First-principles data

ScMoO2 (space group R-3m), (11-20) surface, 4.5 Å film; hybrid DFT (HSE06) (remark: doubtful: it includes the strain energy of another functional's geometry); surface energy σ: 0.69 J m⁻²
trigonal MgCd₂Te₃ (magnesium cadmium telluride) (space group P3m1), neutral Li at an interstitial site (Liᵢ), simulation box of 36 atoms; hybrid DFT (HSE06); calculated largest E_g near the Fermi energy: 1.685 eV; calculated E_gap (HOMO-LUMO): 0.000 eV
hafnon (HfSiO₄), Au-for-Hf substitution (AuHf), on 1 of 8 sublattice sites; DFT (r2SCAN); total magnetization of the cell: 0.998 Bohr magnetons; largest single-site spin moment (m_max): 0.360 Bohr magnetons
orthorhombic intermetallic MoPt₂ (100) (space group Immm), 6.9 Å thick film; hybrid DFT (HSE06); calculated E_gap: 0.00 eV
Gd2TaNbO8 (space group P2); SevenNet-l3i5 (machine-learned potential); polycrystalline transverse sound velocity: 2.816 km/s; elastic-constant Debye temperature T_D: 398.9 K
cubic CdZnS₂ (cadmium zinc sulfide) (space group F4̄3m), neutral S vacancy (VS) (next to 4 Cd), 32-atom cell, μ_i = μ_i(pure element); DFT (PBEsol); E_form: 1.80 eV
ScIn2Hf4N7 (space group C2/m); DFT (r2SCAN); lattice constant a: 14.08 Å; b: 3.216 Å; c-axis lattice parameter: 7.936 Å
IrRh7 (space group Fm-3m), neutral Rh vacancy (next to 2 Ir and 10 Rh), 32-atom cell, Rh-rich; N12 (remark: doubtful: it includes the strain energy of another functional's geometry); E_form: 2.27 eV
rhombohedral PtTe (platinum telluride) (space group R3̄m), As-for-Te substitution (AsTe), on 1 of 14 sublattice sites; optB88-vdW; density of states within about 0.4 eV of the Fermi energy: 0.463 states/eV per atom
LiBa2RuO6 (space group Fm-3m); DFT (PBEsol) (remark: doubtful); B_0: 97 GPa
trigonal SrCaCu₂P₂ (strontium calcium copper phosphide) (space group P3̄m1); hybrid DFT (HSE06) (remark: doubtful: the average over energy may be far from the value at the Fermi level itself, and can even change the other way); density of states within about 0.4 eV of the Fermi energy: 0.049 states/eV per atom
tetragonal intermetallic BaGa₃Al₄ (space group P4/mmm); optB88-vdW (remark: doubtful); density of states within about 0.4 eV of the Fermi energy: 0.261 states/eV per atom
tetragonal intermetallic Mg₅PdAl (space group P4/mmm), Sn-for-Mg substitution (SnMg) (14-fold site), on 1 of 20 sublattice sites; hybrid DFT (HSE06); energy of substitution: 0.13 eV
β-MoB (100), 7.8 Å thick film; DFT (r2SCAN); ⟨d_NN⟩: 2.042 Å; slab thickness between the outermost nuclei: 6.216 Å; smallest interatomic separation: 1.778 Å
TiHfNbC3 (space group I4mm); DFT (r2SCAN); lattice constant a: 3.182 Å; c-axis lattice parameter: 13.42 Å; D_calc: 8.681 g/cm3; ⟨d_NN⟩: 2.188 Å; smallest interatomic separation: 2.153 Å
W₂Mo₃S₂Se₈, 2D slab; r²SCAN+D3(BJ)-ATM; ionization energy: 5.55 eV
Y₂Sb (yttrium antimonide), film with its surfaces parallel to the (001) planes, ~8 Å thick, outermost Y replaced by Lu; PBEsol+SOC; electron work function: 2.93 eV
FeCoSi (space group Pnma), (010) surface, 5.6 Å film; hybrid DFT (HSE06) (remark: doubtful); electron work function: 4.69 eV
Cr6GaAs (space group Pm-3); DFT (r2SCAN); lattice constant a: 4.539 Å
TaV2Fe3 (space group P4/mmm), neutral V vacancy, 24-atom cell; PBEsol+DMFT; long-time d-shell moment in the paramagnet (maximum over sites): 0.350 Bohr magnetons; largest instantaneous d-shell magnetic moment: 1.843 Bohr magnetons
ilmenite NiTiO₃ (space group R3̄), Rh-for-Ni substitution (RhNi), on 1 of 8 sublattice sites; mTASK (remark: not the ground state); total magnetization of the cell: 15 Bohr magnetons; largest single-site spin moment (m_max): 1.726 Bohr magnetons
cubic Zn₄CuNiSe₈ (zinc copper nickel selenide) (space group F4̄3m); TM (remark: doubtful: it includes the strain energy of another functional's geometry); energy relative to the composition-weighted average of Zn₅NiSe₈ and Cu₅NiSe₈ in their F4̄3m forms: 19.22 meV per atom
TaAs₂ (tantalum arsenide), film with its surfaces parallel to the (101) planes, film thickness ~10 Å; DFT (LDA); density of states within about 0.2 eV of the Fermi energy: 0.488 states/eV per atom
tetragonal intermetallic Ta₂Ir₂Au (space group P4/mbm), Ti-for-Ta substitution (TiTa), Ti doping level: 8.33%; r²SCAN+SOC; density of states within about 0.4 eV of the Fermi energy: 0.542 states/eV per atom
SrO4Cl2 (space group Ccce), sheet, 1 layer; HSE06+D3; CBM depth below vacuum: 0.87 eV
tetragonal Ac₄O₄Br₃Cl (space group I4mm); MACE-MPA-0 (machine-learned potential); B_0: 60 GPa
trigonal intermetallic MnPt₂Ni₉ (0001) (space group P3̄m1), 12.4 Å thick film; DFT (PBEsol); net magnetization: 0.85 μB/atom
hexagonal CaSe (calcium selenide) (space group P6₃/mmc); DD-r²SCANH; calculated E_gap: 4.15 eV [expt.: CaSe (NaCl type, Fm-3m): band gap 3.85 eV (single crystal, 2 K, indirect, X conduction band to Γ valence band)]
monoclinic intermetallic CaLa₅Au₆ (space group C2/m); DFT (r2SCAN); lattice constant a: 9.192 Å; b: 15.89 Å; c-axis lattice parameter: 5.317 Å
rhombohedral intermetallic CsLiTlBi (112̄0) (space group R3m), 4.9 Å thick film; PET-MAD-S 1.6 (machine-learned potential); surface energy σ: 0.33 J m⁻²
orthorhombic Sr₄HfTiO₈ (strontium hafnium titanium oxide) (space group Cmmm); WC (remark: doubtful); direction-averaged hole mass m_h (harmonic mean): 1.491 m₀
tetragonal intermetallic PdGaAl (space group I4mm); hybrid DFT (HSE06); density of states within about 0.4 eV of the Fermi energy: 0.199 states/eV per atom